Computed values

At the DFT-LDA level, SnSi5Ge6 (C222) shows a formation energy of 0.04 eV/atom.

At the r2SCAN-L level, Co3 Mo1 Pt3 Ti1 (P-4m2, tetragonal) shows a density of states within about 0.2 eV of the Fermi level of 0.774 states/eV per atom, a spin polarisation near the Fermi level of -34.94 % and a largest spin moment on one atom of 1.591 μB.

According to GGA-PBEsol, Ni13 Ti3 (P-6m2, hexagonal) has a volume of 11.0 Å³/atom.

At the DFT-LDA level, Nb3 Se10 V1 (Pm, monoclinic) (+1% (001) biaxial strain) shows a density of states within about 0.4 eV of the Fermi level of 0.270 states/eV per atom.